Simulation summary

C15 CaIr2 (Fd-3m, #227), neutral B_i defect, supercell size: 24 atoms, chemical potential limit: Ca-rich by PET-OMAD-S (machine-learned potential) -> formation energy 1.26 eV
NbV5Ga2 (P-4m2, #115) by BLYP (remark: doubtful: it includes the strain energy of another functional's geometry) -> formation energy -0.08 eV per atom
Hf4S3Se5 (Cm) by optB88-vdW -> hole mass (harmonic mean over directions) 0.414 m_e
SnSb2Te4, Al_Sn defect in a sheet, in-plane εxx = εyy = +1%, 1/4 substitution by MACE-MPA-0+D3(BJ) (machine-learned potential) -> substitution energy 0.10 eV
layered α-lithium aluminate by DFT (LDA) -> lattice constant a 2.779 Å, lattice constant c 13.97 Å [experiment: a = 2.799, c = 14.18 Å (α)]
Ag2F (silver subfluoride) (P-3m1, #164), (10-10) face, 12.5 Å thick by DFT-PBE -> density of states within about 0.2 eV of the Fermi level 0.106 states/eV per atom
LaSbTe (P4/nmm, #129), (1 0 0) face, 10.9 Å thick by DFT (LDA) -> work function 4.54 eV
Ga2Al3P4As (R3m, #160), (11-20) face, 5.8 Å thick by DFT-PBEsol -> ionization potential 5.51 eV